Calculated properties

CoIn2 (Fddd), (100) surface, 6.4 Å film by hybrid DFT (HSE06) => theoretical band gap 0.0 eV
Br1 Cl3 Cs2 Yb1 (Immm) by DD-r2SCANH (remark: 4f levels left out) => theoretical band gap 8.0 eV
Cd5 S3 Se1 Te1 (Imm2), (0 1 0) face, 4.3 Å film by hybrid DFT (HSE06) => theoretical band gap 2.3 eV
S1 Ta2 (P4/nmm) by vdW-DF-cx => theoretical band gap 0.0 eV
HfZrGa2 (I41md), (110) surface, 8.1 Å film by HISS => theoretical band gap 0.0 eV
As1 Cd1 Sb1 Si1 (I2₁2₁2₁) by DFT-PBEsol (remark: doubtful: the gap is so narrow that the bands may be crossed or inverted) => theoretical band gap 0.1 eV
N2 Y3 (R3̄m) by DFT-PBEsol => theoretical band gap 0.0 eV
B20 MnSi (P213) by N12 => theoretical band gap 0.0 eV; vs expt.: band gap = 0 eV (a metal, no gap)
Ag1 W5 (Cmmm), (0 1 0) face, 13.9 Å film by HISS => theoretical band gap 0.0 eV
NiB (I41/amd) by PBEsol+DMFT => theoretical band gap 0.0 eV; vs expt.: NiB (Cmcm): band gap = 0 eV (metallic, no gap)
Ag2 I6 Te1 (P3̄1m), freestanding sheet, 2 layers by HISS+SOC => theoretical band gap 2.0 eV
HgTlCl (P4/nmm) by hybrid DFT (HSE06) => theoretical band gap 0.0 eV
HfNb2Mo8 (C2/m), (110) surface, 9.3 Å film by hybrid DFT (HSE06) => theoretical band gap 0.0 eV
Br1 I2 Na3 (I4/mmm), (1 1 0) face, 12.6 Å film by r2SCAN-L => theoretical band gap 4.4 eV
In3 Se2 (R3̄m), (101̄1) face, 3.5 Å film by TM => theoretical band gap 0.0 eV
Ge3 Nb1 Si1 Ti1 (C2), (1 0 0) face, 8.6 Å film by DFT (r2SCAN) => theoretical band gap 0.0 eV